| crystal | space group | case | theory | result | expt. |
|---|---|---|---|---|---|
| RhIrS3 | R-3, no. 148 | - | r2SCAN | theoretical bandgap energy 1.0 eV | - |
| TlSbS2 | C2/c, no. 15 | - | r²SCAN+rVV10 | theoretical minimum direct band gap 1.32 eV | TlSbS2 (P-1): smallest direct gap = 1.69 eV (300 K, reflectivity) |
| BiCdSe2I | C2/m, no. 12 | - | r²SCAN+rVV10 | lowest optical phonon frequency ω_opt(Γ) 31 cm⁻¹; highest zone-centre vibrational frequency including the LO shift 198 cm⁻¹; mean polar phonon frequency 50 cm⁻¹ | - |
| NbNiB2 | Pnma, no. 62 | - | r2SCAN | theoretical bandgap energy 0.0 eV | - |
| Na2BaMgP | P4/nmm, no. 129 | - | r²SCAN+rVV10 | formation enthalpy -0.6 eV atom⁻¹ | - |
| Nd3NbO7 | C2221, no. 20 | - | r2SCAN | density 6.54 g cm⁻³; decomposition energy (negative if stable) -15 meV atom⁻¹ | - |
| LiTlTe | P4/nmm, no. 129 | - | HSE06 | theoretical bandgap energy 1.3 eV | - |
| NbRh2B2 | Cc | - | r2SCAN | formation enthalpy -0.6 eV atom⁻¹ | - |
| BaCdSbH | P4/nmm, no. 129 | - | r²SCAN+rVV10, harmonic | one-dimensional root-mean-square displacement of barium at 298 K from dispersion-corrected r2SCAN 0.118 Å | - |
| Mg2Cu3Zn | R-3m, no. 166 | - | PBE | density 5.63 g cm⁻³; decomposition energy (negative if stable) -9 meV atom⁻¹; atomisation energy per atom 2.63 eV atom⁻¹; density of states at the Fermi level 0.39 per eV per atom | - |
| Y2MgPd2 | P4/mbm, no. 127 | wavelength: 633, thickness: 10 | PBEsol | minimum plasma energy over polarizations 3.45 eV; ratio of the second-largest to the largest principal plasma energy 1; reflectance R at λ = 633 nm 57 %; localized surface plasmon resonance quality factor −ε_1/ε_2 at 633 nm 0.40; L* 78; a* (CIE 1976 L*a*b*) 3 | - |
| MnTiO3-I | - | - | r²SCAN+U | lowest Γ-point optical phonon frequency across both magnetic orders 164 cm⁻¹; spin-phonon shift at the Brillouin zone centre 14 cm⁻¹ | - |